Within r2SCAN+D3(BJ), Ti2PSe2 (R-3m, rhombohedral) is found to have an enthalpy of formation of -1.31 eV atom⁻¹.